DFT results

Calculations on H2/NiAl(110), clean surface (coverage 1.08 per nm², intact) with r²SCAN+rVV10 yield a shortest interfacial H-Ni bond, adsorbate H to substrate Ni of 1.60 angstrom and a largest change in hydrogen-hydrogen bond length on adsorption of 0.128 angstrom.